DFT results

Gd2S2Te (P-3m1)
functional: CAM-B3LYP
calculated energy gap: 4.82 eV